Compound; Symmetry; System; Theory; Remark; Result
L10 PtCo; P4/mmm, tetragonal; Zr_Co defect, 1 in every 16 substituted; HSE06; -; "density of states N(E) averaged over approximately E_F ± 0.4 eV 0.337 states/eV per atom; electron spin polarization in an energy window around E_F -32.22 %; net μ_spin per cell 36.71 Bohr magnetons; largest local spin magnetic moment μ_spin 2.452 Bohr magnetons"
Ti3ZnN; R-3m; -; r2SCAN; -; density of states N(E) averaged over approximately E_F ± 0.4 eV 0.674 states/eV per atom
Pt3In2; P63/mmc; Sr substituting for In (site 1 of 3), 1 in 16; MVS; -; density of states N(E) averaged over approximately E_F ± 0.4 eV 0.232 states/eV per atom
VPd12; Im-3; -; MS-B86bl; -; density of states N(E) averaged over approximately E_F ± 0.4 eV 1.214 states/eV per atom
Sn4S5SeTe2; Pm, monoclinic; O_S defect (site 3 of 5), 1 in every 10 substituted; r2SCAN+D3(BJ); -; density of states N(E) averaged over approximately E_F ± 0.4 eV 0.200 states/eV per atom
Pd2ZrSb; P63/mmc, hexagonal; -; r2SCAN+SOC; -; density of states N(E) averaged over approximately E_F ± 0.4 eV 0.515 states/eV per atom
LaAg2Al2; P4/nmm; -; HSE06; -; density of states N(E) averaged over approximately E_F ± 0.4 eV 0.503 states/eV per atom
Si7C5Ge2; Imm2; Sb substituting for Ge, 1 in 4; r2SCAN; -; density of states N(E) averaged over approximately E_F ± 0.4 eV 0.093 states/eV per atom
InIr4Ca2Ge3; C222, orthorhombic; -; HSE06; -; density of states N(E) averaged over approximately E_F ± 0.4 eV 0.322 states/eV per atom
Cu2AgNi; P4/mmm, tetragonal; Al_Ni defect, 1 in every 8 substituted; r2SCAN+rVV10; -; density of states N(E) averaged over approximately E_F ± 0.4 eV 0.496 states/eV per atom
Pt3Cu4; R3; -; optB88-vdW; -; density of states N(E) averaged over approximately E_F ± 0.4 eV 0.657 states/eV per atom
TiMnAgS4; Imma, orthorhombic; Pb_Ag defect, 1 in every 4 substituted; PBEsol; -; "density of states N(E) averaged over approximately E_F ± 0.4 eV 0.484 states/eV per atom; net μ_spin per cell 0.013 Bohr magnetons; largest local spin magnetic moment μ_spin 3.416 Bohr magnetons"
W2Si3C5; Imm2, orthorhombic; -; LDA; -; density of states N(E) averaged over approximately E_F ± 0.4 eV 0.355 states/eV per atom
AlIn5N2As4; P3m1, trigonal; V_N× defect (4-fold site), calculated in a cell of 36 atoms; r2SCAN; -; density of states N(E) averaged over approximately E_F ± 0.4 eV 0.152 states/eV per atom
Co3Cr; Pm-3m, cubic; -; PBEsol; doubtful; "density of states N(E) averaged over approximately E_F ± 0.4 eV 1.260 states/eV per atom; largest local spin magnetic moment μ_spin 1.088 Bohr magnetons"
Ga5Mg; R32, rhombohedral; -; HISS; doubtful; density of states N(E) averaged over approximately E_F ± 0.4 eV 0.290 states/eV per atom